DFT results

Q: What does GGA-PBE give for Pt2Ge (space group Fm-3m, no. 225)?
A: The formation energy from the elements is -0.36 eV per atom.

Q: What does r2SCAN+U+rVV10 give for alpha-CrSr2O4?
A: The formation energy from the elements is -2.81 eV per atom.

Q: What does r²SCAN give for ZnLi2Ge3 (space group P3m1, no. 156)?
A: The bulk modulus is 59 GPa.

Q: What does r²SCAN give for NaY2CuS4 (space group R3m)?
A: The crystal density is 3.80 g/cc, the decomposition energy (negative if stable) is 13 meV atom⁻¹ and the cohesive energy of the solid is 4.99 eV per atom.

Task: estimate the r2SCAN+rVV10 result for PdAc2Te4 (space group P4/mmm, no. 123).
Answer: formation energy from the elements -1.37 eV per atom

Q: What does HSE give for Cd2YCsTe4 (space group P3m1, no. 156)?
A: The computed band gap is 2.03 eV.

Q: What does HSE give for PbSn2IF5 (space group Cm)?
A: The computed band gap is 3.27 eV.

Q: What does PBEsol+U+V (U and V by linear response) give for FeBeF4 (space group Cmcm, no. 63)?
A: The largest magnetic moment on any atom calculated with PBEsol+U+V is 3.38 μ_B.

Task: estimate the r2SCAN+U result for TiFeCsO4 (space group I-4, no. 82).
Answer: magnetic moment per atom 0.00 μB per atom

Q: What does r2SCAN+rVV10 give for VNiSb2 (space group P-3m1)?
A: The average volume per atom is 18.9 Å³ per atom.

Q: What does r2SCAN+rVV10 give for Co3Rb2Se4 (space group Ibam, no. 72)?
A: The formation energy from the elements is -0.72 eV per atom.

Q: What does HSE give for NaZnSb (space group P-6m2)?
A: The formation energy from the elements is -0.35 eV per atom.